crystal	symmetry	case	method	remark	result
LaMgGa(11-21) slab	P-62m	-	r2SCAN	on the LaGa side of (11−21), with the saddle 0.15 eV below the gas	NH<sub>3</sub> dissociation barrier starting from the gas-phase molecule at the r2SCAN level 0.00 eV
Pr<sub>2</sub>Sn<sub>2</sub>O<sub>7</sub> pyrochlore	-	-	HSE06	without spin-orbit coupling	minimum direct CB1–CB2 splitting near the CBM (HSE06, up to 5 eV) 1.69 eV
ZrNi<sub>2</sub>Al<sub>5</sub>	I4/mmm	-	r2SCAN	-	atomic volume 14 A^3/atom
CoSbS	P213	interstitial Li	a hydrogen-like model (on r2SCAN's band mass)	a hydrogen-like estimate	donor level below the CBM 0.06 eV; deepest defect level measured from the nearest band edge 0.06 eV